Calculated properties

Sc2Pd8Te (P4/mmm) | r²SCAN | mean Bader charge (Sc): 1.67 e | mean Bader charge (Pd): -0.45 e | mean Bader charge (Te): 0.27 e